Computed values

| compound | system | method | remark | peak total electron-impact ionisation cross-section [Å²] |
|---|---|---|---|---|
| gaseous SbFBr | name: bromofluoroantimony | binary-encounter-Bethe (BEB) theory on G0W0 levels//ωB97X-D3(BJ) | this method missed its lab check | 9.61 |